interstitial C near the interface of SiO2 with the ±c faces of 4H-SiC, 0.6 Å into the amorphous SiO2 from interface 2, the C face, (000-1), of 4H-SiC against SiO2, bonded to 1 C + 2 O at charge +2, bonded to 1 C + 1 H + 1 O + 1 Si at charge -2 by HISS (remark: one site in one model; includes a wider rearrangement of the stack; the defect moves or rebonds away from this site; the same calculation in HSE06 missed its lab check) → effective correlation energy U (charge -1) 0.05 eV
threefold-coordinated Si atom with one dangling bond and three Si neighbours, near the interface between HfSiO4 and Si(001), 0.6 Å into the silicon from its lower (001) interface with HfSiO4 (interface 2) by HISS (remark: one site in one model; the same calculation in HSE06 failed its lab check) → effective correlation energy U (charge 0) 1.01 eV
O interstitial defect in a low-density amorphous InGaZnO4 network (4.75 g cm⁻³), peroxide site, bond lengths at q = 0: O(1)–Ga 1.91 Å, O(1)–In 2.21 Å, O(2)–Zn 2.06 Å, O(2)–In 2.22 Å by DD-PBE0 (remark: a learned potential made the glass; not checked against measurements, and a related check on crystals missed; a single hole may be bound too weakly; one site in one model; a lower form of another sort isn't counted) → effective correlation energy U -0.55 eV
O vacancy near the Al2O3/cation-terminated In0.5Ga0.5As(001) interface, 3.3 Å into the amorphous Al2O3 from interface 2, the lower cation-terminated (001) face of In0.5Ga0.5As against Al2O3, at a site bonded to 3 Al by TASK (remark: one site in one model; a nearby site is lower; a lower state of another sort isn't counted; a lower structure may be missing; the same calculation in HSE06 missed its lab check) → effective correlation energy U (charge +1) -1.41 eV
an O vacancy near the interface of Al2O3 on GaN(0001), 0.8 Å into the amorphous Al2O3 from interface 1, the Ga face, (0001), of GaN against Al2O3, at a site bonded to 2 Al + 1 Ga by HISS (remark: one site in one model; a lower structure may be missing; the same calculation in HSE06 missed its lab check) → effective correlation energy U (charge +1) -0.37 eV
nitrogen substituting for oxygen in amorphous indium gallium zinc oxide (In:Ga:Zn = 1:4:1), 3-fold O site, pre-defect bonds to Ga of 1.88/1.89/2.00 Å by DD-PBE0 (remark: a learned potential made the glass; not checked against measurements, and a related check on crystals missed; a single hole may be bound too weakly; one site in one model; may include the glass's own relaxation; includes a lasting rearrangement of the glass) → effective correlation energy U -0.29 eV
self-trapped holes (a peroxide at charge +2) in amorphous In-Ga oxide (In:Ga = 1:2), on atoms within a few Å of an O site at the top of the valence band, originally bonded to Ga at 1.95 Å, In at 2.14 Å, In at 2.23 Å by DD-PBE0 (remark: a learned potential made the glass; not checked against measurements, and a related check on crystals missed; a single hole may be bound too weakly; one site in one model) → effective correlation energy U -0.50 eV
interstitial H near the interface of Si3N4 on the polar faces of Al0.25Ga0.75N, 1.7 Å into the amorphous Si3N4 from interface 1, the metal face, (0001), of Al0.25Ga0.75N against Si3N4, bonded to 1 N at charge +1, bonded to 1 Ga at charge -1 by r2SCAN meta-GGA (remark: one site in one model; the defect moves or rebonds away from this site; the H stays a proton, with its electrons on the stack's own atoms; the same calculation in HSE06 missed its lab check) → effective correlation energy U (charge 0) -0.84 eV
molecular O2 at an interstitial site in a-In-Zn-O (In:Zn atomic ratio 1:2), at a site next to a void, relaxing in charge state 0 to triplet O2 with one O–In bond of 2.62 Å and the other O not bonded to any metal by HSE06 hybrid DFT (remark: a learned potential made the glass; not checked against measurements, and a related check on crystals missed; one site in one model) → effective correlation energy U 0.29 eV
O interstitial in amorphous Ga-Zn-O (Ga:Zn = 5:1), at a site where it rests at charge 0 as a peroxide ion, with O bonded to Zn at 2.05 Å, Ga at 2.11 Å, Ga at 2.34 Å, and O bonded to Ga at 1.83 Å by r2SCAN meta-GGA (remark: a learned potential made the glass; not checked against measurements, and a related check on crystals missed; a single hole may be bound too weakly; one site in one model) → effective correlation energy U -0.11 eV
interstitial H near the interface of HfO2 on Si(001), 7.9 Å into the Si from interface 2, the lower (001) face of Si against HfO2, bonded to 2 Si at charge +1, bonded to 1 Si at charge -1 by HSE06 hybrid DFT (remark: one site in one model; its depth differs with its charge; this method missed its lab check) → effective correlation energy U (charge 0) -0.19 eV
self-trapped holes (a peroxide at charge +2) in amorphous In-Ga-Zn oxide (In:Ga:Zn = 3:2:1), on atoms within a few Å of an O site at the top of the valence band, originally bonded to In at 2.01 Å, In at 2.04 Å, In at 2.11 Å by HSE06 (relaxed in HSE06) (remark: a learned potential made the glass; not checked against measurements, and a related check on crystals missed; one site in one model) → effective correlation energy U -0.51 eV
O interstitial in amorphous In-Zn-O (In:Zn = 5:1), site whose q = 0 relaxed structure is a peroxide, In–O distances 2.13 and 2.21 Å to one O and 2.14, 2.33 and 2.63 Å to its partner by r2SCAN meta-GGA (remark: a learned potential made the glass; not checked against measurements, and a related check on crystals missed; a single hole may be bound too weakly; one site in one model) → effective correlation energy U -0.67 eV
an O vacancy near the interface of Hf0.5Zr0.5O2/SiO2 on Si(001), 2.3 Å into the amorphous SiO2 from interface 3, the second interface of SiO2 with Hf0.5Zr0.5O2, at a site bonded to 2 Si by HISS (remark: one site in one model; includes a wider rearrangement of the stack; not converged with the cell's size; the same calculation in HSE06 missed its lab check) → effective correlation energy U (charge +1) -1.99 eV
an O vacancy near the interface of amorphous HfO2 on amorphous Al2O3, 5.2 Å into the amorphous HfO2 from interface 2, at a site bonded to 4 Hf by r2SCAN meta-GGA (remark: one site in one model; a lower structure may be missing; the same calculation in HSE06 missed its lab check) → effective correlation energy U (charge +1) -0.10 eV
molecular O2 at an interstitial site in a-Ga-Zn-O (Ga:Zn atomic ratio 1:1), site bordering a void, geometry at charge 0: spin-triplet O2, both O atoms without metal bonds by DD-PBE0 (remark: a learned potential made the glass; not checked against measurements, and a related check on crystals missed; one site in one model) → effective correlation energy U 0.15 eV